HSE06 on r2SCAN geometries gives an O atom (bonded to 1 In, 1 Ga and 1 Zn; 3.55 Å from the defect) at an O vacancy (charge +2; the missing O was bonded to 2 Ga and 1 Zn; nearest metals Ga at 1.9 Å, Zn at 1.9 Å, Ga at 2.0 Å, Zn at 3.2 Å and Zn at 3.3 Å) in amorphous InGaZnO4 cooled from the melt at 3 K/ps (remark: such values missed their lab check; a learned potential made the glass) a ¹⁷O quadrupolar coupling constant C_Q of 5.04 MHz.